r2SCAN+U gives double perovskite OsNiCa₂O₆ a main component V_zz of the EFG tensor at Os of 21.7 ×10²¹ V/m², an EFG asymmetry (Os) of 0.43, a magnitude of C_Q(Os) of 452 MHz and a highest Os NQR frequency of 233 MHz.
r2SCAN meta-GGA gives PtYLa (space group P4/nmm) a main component V_zz of the EFG tensor at La of 4.71 ×10²¹ V/m², a magnitude of C_Q(La) of 23.5 MHz and a highest La NQR frequency of 5.03 MHz.
r2SCAN+rVV10 predicts that Zn₂HgSe₃ (space group Cc) has a main component V_zz of the EFG tensor at Hg of 3.11 ×10²¹ V/m², an EFG asymmetry (Hg) of 0.51, a magnitude of C_Q(Hg) of 29.1 MHz and a highest Hg NQR frequency of 15.2 MHz.
r2SCAN meta-GGA gives Sr3AuAl3Si2 (space group P-62m) a main component V_zz of the EFG tensor at Au of 1.44 ×10²¹ V/m² and an EFG asymmetry (Au) of 0.00.